TASK gives the Si vacancy (V_Si) near the SiO2/4H-SiC(1-100) interface (1.0 Å into the 4H-SiC from interface 1, at a site bonded to 3 C + 1 O) (remark: one site in one model; one charge is only metastable; the defect moves or rebonds away from this site; includes a wider rearrangement of the stack; its rebonding leaves an atom further out short of a bond; the same calculation in HSE06 missed its lab check) a -1/-4 trap level above the valence band edge of 4H-SiC of 3.45 eV.